When W (Im-3m) is measured, the band gap is 0 eV (a metal, no gap).
Task: estimate the HSE06 result for W.
Answer: calculated band gap 0.00 eV